Calculations on Pt on Si's site next to interstitial Li in diamond cubic Si (Fd-3m) (charge -1, Cs symmetry) with HSE06 at r2SCAN's lattice (remark: the ground state's spin is unsure) yield a Li–Pt bond length at the defect (64-site supercell, single k-point) of 2.434 Å.